Calculated properties

intermetallic Hf5MnZn4 (space group No. 123) / r²SCAN / Tc assuming an effective Coulomb repulsion μ* of 0.10: 0.00 K / Tc assuming an effective Coulomb repulsion μ* of 0.16: 0.00 K
Y2BiSb (space group R-3m) / r²SCAN / Tc assuming an effective Coulomb repulsion μ* of 0.10: 0.00 K / Tc assuming an effective Coulomb repulsion μ* of 0.16: 0.00 K
La4As3 (lanthanum arsenide) (space group No. 220) / r²SCAN / Tc assuming an effective Coulomb repulsion μ* of 0.10: 6.8 K / Tc assuming an effective Coulomb repulsion μ* of 0.16: 4.3 K
intermetallic NiPd2Zn3 (space group No. 123) / r²SCAN / Tc assuming an effective Coulomb repulsion μ* of 0.10: 0.00 K / Tc assuming an effective Coulomb repulsion μ* of 0.16: 0.00 K
PtAg3 (space group Pm-3m) / r²SCAN / Tc assuming an effective Coulomb repulsion μ* of 0.10: 0.00 K / Tc assuming an effective Coulomb repulsion μ* of 0.16: 0.00 K
AlTi4N3 (space group P63/mmc) / r²SCAN / Tc assuming an effective Coulomb repulsion μ* of 0.10: 0.00 K / Tc assuming an effective Coulomb repulsion μ* of 0.16: 0.00 K
intermetallic Cu2ZrIn (space group No. 225) / r²SCAN / Tc assuming an effective Coulomb repulsion μ* of 0.10: 0.10 K / Tc assuming an effective Coulomb repulsion μ* of 0.16: 0.00 K
YCuSi (yttrium copper silicide) (space group No. 194) / r²SCAN / Tc assuming an effective Coulomb repulsion μ* of 0.10: 0.15 K / Tc assuming an effective Coulomb repulsion μ* of 0.16: 0.00 K